Formula  Space group  System  Method  Result
YKO2  R-3m  -  r²SCAN  formation energy -3.02 eV/atom
Ti4N5  I4/m  -  PBEsol  logarithmic mean energy of the phonons that couple 32.3 meV; London penetration depth without defects 67 nm; coherence length without defects 89 nm; spread of the superconducting gap over the Fermi surface 122 %; product of λ and the phonons' mean square energy 1092 meV²
parsonsite (Pb2UO10P2)  -  -  DD-r2SCANH with spin-orbit coupling  excess of the least direct gap over the band gap by DD-r2SCANH 0.00 eV
Li3ScBr6 (lithium scandium bromide)  C2  -  Boltzmann equation in r2SCAN  mean width of the phonons, as a share of their frequency, at 300 K by the Boltzmann equation in r2SCAN 23.00 %
AlTi2O5  Cmcm  no spin  r²SCAN  density 3.91 g/cm³; cohesive energy 6.64 eV/atom; states at Fermi level 0.342 per eV per atom
CuY3GeSe7  P63  -  HSE06  calculated least direct gap 2.07 eV
Ni4GaGe3  Pmc21  -  r2SCAN+rVV10  spin polarisation of the current, negative for the minority spin 0.00 %; root-mean-square Fermi velocity 4.97 10⁵ m/s; lowest plasma frequency of any direction 2.88 eV; resistivity times mean free path 13.4 10⁻¹⁶ Ω m²; resistivity times mean free path, along the best axis 8.7 10⁻¹⁶ Ω m²; resistivity times mean free path, along the worst axis 29.8 10⁻¹⁶ Ω m²
SrC4O4 (strontium squarate)  I4/mcm  wavelength: 213, thickness: 1200, diameter: 40, bias: 3, gap: HSE06, bands: semilocal  AMSET (on r2SCAN's bands)  mobility of electrons in the photodiode 2.6 cm²/(V s); mobility of holes in the photodiode 1.9 cm²/(V s)
NbMgCsO4  F-43m  -  HSE06  calculated least direct gap 5.55 eV
petzite (AuAg3Te2)  -  -  perturbation theory (r2SCAN)  electronic permittivity, as AMSET was given it 16.8
GaCdAgTe3  Cc  (101) face  r2SCAN+rVV10  surface energy 0.38 J/m2
Th2Mo2C3  C2/m  (20-1) surface  r²SCAN  work function 2.50 eV
Lu2CaO4  Pnma  -  r²SCAN  static dielectric constant 27.2
β-NaFeO2-type magnesium tin nitride  -  -  Boltzmann equation in the hybrid HSE06  share of the lattice thermal conductivity that is tunnelling between modes at 300 K by the Boltzmann equation in HSE06 0.21 %; ratio of the best direction's lattice thermal conductivity to the worst's at 300 K by the Boltzmann equation in HSE06 1.05; lattice thermal conductivity in its worst direction at 300 K by the Boltzmann equation in HSE06 45.35 W/(m K); mean width of the phonons, as a share of their frequency, at 300 K by the Boltzmann equation in HSE06 0.36 %; mean lattice thermal conductivity in HSE06 at 300 K 46.1 W/(m K)
BaN  C2/m  -  r²SCAN  phonon-limited resistivity at 300 K along the best direction 43.46 μΩ cm
Ti2Ge3  Cmce  (130) face  r²SCAN  work function 4.48 eV